Computed values

α-cristobalite SiO2(101) with 4.9 single silanols per nm², band of the Si-O stretch of OH bonded to Si (mixed with the bend of OH bonded to Si; one mode per cell) at the reacting site after the step O-HfCl3* + H2O → O-HfCl2(OH)* + HCl (earlier: HfCl4 binds at O-H and loses Cl as HCl), 1.6 nm² cell / r2SCAN+rVV10 (remark: the product may have lower forms) / mean length of the bonds involved in the stretch 1.614 Å / Cartesian IFC between the bonded atoms in the bond direction 28.0 eV/Å² / contribution of the assigned motion to the band 43 %
2×1-reconstructed (100) face of silicon with each row consisting of identically oriented NH2–Si–Si–H dimers, band of the Si-H stretch of SiH bonded to three Si (3 modes per cell) at the reacting site after the step N-H* + HfCl4 → N-HfCl3* + HCl, 1.2 nm² cell / GGA-PBEsol (remark: the product may have lower forms) / mean length of the bonds involved in the stretch 1.505 Å
β-Si3N4(0001) (NH2: 6.0 nm⁻², NH: 6.0 nm⁻²), band of the symmetric N-H stretch of hydrogen-bonded NH2 bonded to Si (one mode per cell) at the reacting site before the step N-MoF5* + NH3 → N-MoF4(NH2)* + HF (earlier: MoF6 binds at N-H and loses F as HF; one surface proton had also moved), 1.5 nm² cell / r2SCAN+rVV10 / mean length of the bonds involved in the stretch 1.013 Å / Cartesian IFC between the bonded atoms in the bond direction 41.2 eV/Å² / hydrogen-to-nitrogen distance in the hydrogen bond 2.18 Å